F-substituted Si(100)-(2×1):OH,H (3.4 F/nm² replacing OH, originally one OH and one H per dimer with every OH on the same side of the row), recoil ejection of SiF from the surface, 8.666 eV of recoil energy imparted along the outward normal to the entire SiF moiety, attached via 3 Si–Si bonds with its Si lying 1.51 Å beneath the topmost atom, 1.18 nm² simulation cell, 0 K, single run; r2SCAN molecular dynamics; vertical displacement of SiF at 8.8 fs 0.51 Å; vertical displacement of SiF at 19.3 fs 1.06 Å; vertical displacement of SiF at 29.8 fs 1.50 Å; vertical displacement of SiF at 44.8 fs 2.03 Å; vertical displacement of SiF at 61.3 fs 2.54 Å; vertical displacement of SiF at 79.3 fs 3.03 Å